Simulation summary

Compound; Symmetry; Case; Theory; Result
CdHgSe2; P3m1; -1% biaxial strain in the (0001) plane; DFT (r2SCAN); relative change in the (0001) interplanar spacing 0.903 %
Ta3Ge4Si2; C2; +1.5% shear strain between [010] and [001]; DFT (PBEsol); "mean density of states in a window of roughly ±0.2 eV centred on EF 0.393 states/eV per atom; strain energy per atom 1.312 meV/atom; stress in shear 1.813 GPa"